{"formula": "Be15VS16", "sg": "R3m", "xc": "r²SCAN", "enthalpy of formation [eV/atom]": -1.17}
{"formula": "K2NaGaP2", "sg": "Ibam", "xc": "r2SCAN+rVV10", "shear modulus [GPa]": 18, "E [GPa]": 44}
{"formula": "BiSbTe3", "sg": "P2/m", "case": "H_i", "xc": "r2SCAN+rVV10, against HSE06's band edges", "deepest defect energy level (above the VBM or below the CBM, whichever is closer) [eV]": 0.14, "donor CTL below the CB minimum [eV]": 0.14, "acceptor level above the VBM [eV]": 0.50, "H⁺ interstitial formation energy at the valence band edge [eV]": 1.28}
{"formula": "hexagonal ScRuSi(10-10)", "xc": "r²SCAN", "specific surface energy [J/m2]": 2.32}
{"formula": "Ba5Al6O14", "sg": "Cmc21", "xc": "HSE06", "enthalpy of formation [eV/atom]": -3.03}
{"formula": "Hg8Cd3PtTe8S4", "sg": "Cm", "case": "no spin", "xc": "r2SCAN+rVV10", "ρ_calc [g/cc]": 7.55, "atomization energy per atom [eV/atom]": 2.24, "density of states at the Fermi level [per eV per atom]": 0.083}
{"formula": "V3SiN", "sg": "Cmcm", "xc": "r²SCAN", "enthalpy of formation [eV/atom]": -0.90}
{"formula": "MoPd12", "sg": "Im-3", "case": "interstitial N", "xc": "r²SCAN", "N–host binding energy for a single guest atom [eV]": -1.36, "change in cell volume induced by one extra nitrogen atom [Å3]": 11.8, "change in total magnetization of the cell upon insertion of one N atom [μ_B]": 0.00}
{"formula": "Eu3Bi2S4F4", "sg": "I4/mmm", "xc": "r2SCAN+rVV10", "enthalpy of formation [eV/atom]": -2.54}
{"formula": "ZrTa2C2", "sg": "Immm", "case": "(011) surface", "xc": "the study of adsorption in the RPA (on RPBE's orbitals and structures)", "RPA energy of atop CO relative to its most stable non-atop site [eV]": 0.57}
{"formula": "Ni5SnO4(BO3)2", "sg": "Pnma", "xc": "r2SCAN+U", "K0 [GPa]": 181}
{"formula": "AgBSe2", "sg": "I-42d", "case": "Co on B's site", "xc": "r2SCAN, against HSE06's band edges", "acceptor level above the VBM [eV]": 0.65, "deepest defect energy level (above the VBM or below the CBM, whichever is closer) [eV]": 0.65}